crystal  theory  remark  result
an adatom of Au on the S face on free-standing monolayer MoSSe (Janus 2H)  r2SCAN+rVV10  not checked against measurements  zero-charge defect formation energy, bulk fcc gold reservoir 2.74 eV
Bi adatom on a freestanding 1T-phase HfSe2 monolayer  r2SCAN+rVV10  not checked against measurements  ΔH_f (neutral, Δμ_Bi = 0, bulk Bi reference) 2.19 eV
Se-substitutional Co in freestanding ML 2H-MoSe2  DFT-HSE06  a hybrid suits the metal reservoir poorly; a lower bound, as the guest's own compounds aren't counted; not checked against measurements  neutral defect formation energy under Mo-rich conditions, with μ_Co referenced to hcp Co 2.03 eV; neutral defect formation energy under Se-rich conditions, with μ_Co referenced to hcp Co 3.18 eV
Sb_BV_N centre in freestanding single-layer hexagonal BN  rev-vdW-DF2  depends on the cell's size; a lower bound, as the guest's own compounds aren't counted; not checked against measurements  neutral defect formation energy under B-rich conditions, with μ_Sb referenced to solid Sb 6.22 eV; neutral defect formation energy under N-rich conditions, with μ_Sb referenced to solid Sb 6.22 eV
Ga_Sn substitutional impurity in free-standing monolayer SnS with a puckered honeycomb lattice  rev-vdW-DF2  not checked against measurements  E_form of the neutral defect relative to elemental solid Ga and α-Sn 0.64 eV
Te-substitutional O in freestanding ML 2H-WTe2  r2SCAN+rVV10  not checked against measurements  E_f(q = 0), O2 gas and solid Te references -2.11 eV
Co interstitial within a freestanding 2H-MoTe2 monolayer  rev-vdW-DF2  not checked against measurements  formation enthalpy of the neutral defect relative to hcp Co 1.28 eV
Sb adsorbed on free-standing single-layer 2H-WS2  r2SCAN+rVV10  not checked against measurements  ΔH_f (neutral, Δμ_Sb = 0, bulk Sb reference) 2.56 eV
H interstitial within a freestanding 2H-WSe2 monolayer  DFT-HSE06  not checked against measurements  E^f[D^0] with H2(g) as the reservoir 1.45 eV
Si on Se's site in free-standing monolayer 1T-PtSe2  DFT-HSE06  a hybrid suits the metal reservoir poorly; not checked against measurements  formation energy when neutral (from diamond-structure Si and solid Se) 0.99 eV
H_S in free-standing monolayer GaS  DFT-HSE06  a lower bound, as the guest's own compounds aren't counted; not checked against measurements  neutral-state formation energy, Ga-rich, relative to H2 gas for H 1.89 eV; neutral-state formation energy, S-rich, relative to H2 gas for H 3.44 eV
In on Ga's site in free-standing monolayer GaSe  r2SCAN+rVV10  not checked against measurements  q = 0 formation energy w.r.t. solid In and solid Ga 0.18 eV